## ordered Ba$_{0.75}$Sr$_{0.25}$Te (space group Pm-3m), -1% [110] uniaxial strain
PBEsol results
reciprocal of the direction-averaged inverse hole effective mass: 0.351 m0
strain energy: 0.470 meV atom⁻¹
longitudinal stress in uniaxial tension (+) or compression (−): -0.370 GPa